Calculated properties

1. Mg₄Te₃Se (space group P4̄3m): r2SCAN+rVV10 with the gap of HSE06, with independent particles highest principal refractive index n_max (λ → ∞) 2.23, E0 (Wemple-DiDomenico model) 6.1 eV
2. Sn₃GeO₈ (space group P3₂21), gap: HSE06: r2SCAN with the gap of HSE06, with independent particles highest principal refractive index n_max (λ → ∞) 1.81, E0 (Wemple-DiDomenico model) 8.4 eV